Compound & Space group & System & Method & Mean lattice thermal conductivity at 300 K by the Boltzmann equation in a learned potential [W/(m K)] & Lattice thermal conductivity in its best direction at 300 K by the Boltzmann equation in a learned potential [W/(m K)] & Lattice thermal conductivity in its worst direction at 300 K by the Boltzmann equation in a learned potential [W/(m K)] & Ratio of the best direction's lattice thermal conductivity to the worst's at 300 K by the Boltzmann equation in a learned potential & Mean lattice thermal conductivity with one isotope of each element at 300 K by the Boltzmann equation in a learned potential [W/(m K)] & Mean width of the phonons, as a share of their frequency, at 300 K by the Boltzmann equation in a learned potential [%] & measured \\
\hline
ScNiAs & F-43m, No. 216 & temperature: 300 & Boltzmann equation in PET-MAD, on a structure that the potential relaxed and DFT didn't & 10.25 & 10.25 & 10.25 & 1.00 & 10.50 & 0.77 & - \\
chalcopyrite-ordered InGaAs2 & - & temperature: 300 & Boltzmann equation in PET-MAD, on a structure that the potential relaxed and DFT didn't & 15.59 & 16.09 & 14.60 & 1.10 & 15.65 & 0.82 & In0.5Ga0.5As (alloy, F-43m): thermal conductivity = 0.05 W/(cm K), or 5 W/(m K) (polycrystal, lattice part, minimum of the alloy series) \\